Q: What does r2SCAN give for tetragonal CuBF5 (space group No. 85)?
A: The in-plane electron effective mass m*_ab is 9.4 m_e and the m_e*[001] is 14 m_e.

Task: estimate the r2SCAN+rVV10 result for HfZr2Se6 (space group P-31m).
Answer: in-plane electron effective mass m*_ab 0.42 m_e and m_e*[001] 1.5 m_e

Q: What does r2SCAN give for monoclinic CuAgF4 (space group No. 14)?
A: The conduction-band effective mass at 3° from the a axis is 1.6 m_e and the b-axis electron effective mass is 2.0 m_e.

Q: What does r2SCAN give for rhombohedral CaCN2 (space group No. 166)?
A: The in-plane electron effective mass m*_ab is 0.51 m_e and the m_e*[001] is 0.98 m_e.